calcium platinum gold boride (CaPt₂AuB) in #99 / DFT-PBEsol / ρ(300 K) with SOC for 8 nm × 8 nm wire 29.8 uOhm cm
barium indium selenide (Ba₄In₂Se₅) in #166 / DFT-HSE06 / calculated smallest direct gap 1.95 eV
B20 MnSi in #198 / DFT-PBEsol / volumetric mass density 6.17 g cm⁻³ / energy relative to the most stable decomposition products -72 meV per atom / density of states at the Fermi level 0.69 per eV per atom [expt.: density 5.9 g/cm³ (cubic)]
vanadium sulfide (VS₃) in #11 / r2SCAN+rVV10 / MFP below which phonons contribute 50% of κ_lat at 300 K (r²SCAN, BTE) 29.6 nm / 4ph scattering rate Γ_4ph normalised by the total rate for heat-carrying modes at 300 K (BTE with r2SCAN force constants) 13.2 %
Pt5BeSi2 in P4/nmm, (001) surface / DFT-r2SCAN / γ_surf 1.32 J m⁻²
zinc beryllium oxide (ZnBe₇O₈) in #5 / DFT-r2SCAN / net magnetization 0.00 μB per atom
GaZn₂O₂N in #156, (011̄4) facet / DFT-r2SCAN / γ_surf 1.48 J m⁻²
CaV4O11 in C2/m, (100) surface / DFT-r2SCAN / γ_surf 0.15 J m⁻²